Simulation summary

Within HSE06@PBE, MgZnSe2 (space group No. 156) is found to have a theoretical lowest direct bandgap of 2.774 eV.

Within GW (G₀W₀@PBE), GeSi3O8 (space group P2/m) is found to have a theoretical lowest direct bandgap of 6.724 eV.

MoCrO6 (space group No. 38) was studied in SCAN, where its theoretical lowest direct bandgap equals 2.038 eV.

Within GW (G₀W₀@PBE), CuPt-ordered Ga2PAs ((11-20) biaxial strain, ε = +1.5%) is found to have a theoretical lowest direct bandgap of 1.586 eV. Measurements on GaP0.5As0.5 (alloy, F-43m) find a smallest direct gap of 2.04 eV (polycrystal, 1e+17 carriers per cm³, 300 K, electroreflectance).

Within DFT-LDA, ScAlN2 (space group No. 166) is found to have a theoretical lowest direct bandgap of 1.378 eV.

Hf4Sn2SiGeO16 (space group No. 115) was studied in GGA-PBE, where its theoretical lowest direct bandgap equals 3.487 eV.

Within PBE0@PBE, MgCdZnO3 (space group Imm2) (+1.5% uniaxial strain along [100]) is found to have a theoretical lowest direct bandgap of 2.962 eV.

CaF2 (space group No. 225) was studied in GW (G₀W₀@PBE), where its theoretical lowest direct bandgap equals 10.90 eV. Experimentally, it has a smallest direct gap of 11.7 eV (fluorite, single crystal, Γ15-Γ1 interband transition, above exciton peak, reflection spectra).

A sheet of GeSb2Te4 (+2% biaxial strain in its plane) was studied in DFT-LDA (remark: doubtful: the gap is so narrow that the bands may be crossed or inverted), where its theoretical lowest direct bandgap equals 0.392 eV.

Within GW (G₀W₀@PBE), YSc2InN4 (space group No. 99) (external pressure of 2.5 GPa) is found to have a theoretical lowest direct bandgap of 1.171 eV.

GaAlSb2 (space group No. 156) was studied in PBEsol+D3, where its theoretical lowest direct bandgap equals 0.244 eV.

Within HSE06@PBE, Sn2GeSi3N8 (space group Pm) is found to have a theoretical lowest direct bandgap of 3.426 eV.

Within r²SCAN, Na2AuP (space group No. 63) is found to have a theoretical lowest direct bandgap of 0.569 eV.

Within GGA-PBE, a two-dimensional crystal of MoSTe (uniaxial strain of +2% parallel to the shortest primitive vector, no Poisson relaxation) is found to have a theoretical lowest direct bandgap of 1.310 eV.

Within GGA-PBE, BaSrHf2O6 (space group No. 123) (cell parameters taken from BaSrTi2O6) is found to have a theoretical lowest direct bandgap of 3.945 eV.

Within GW (G₀W₀@PBE), HfSiC2 (space group No. 156) is found to have a theoretical lowest direct bandgap of 1.783 eV.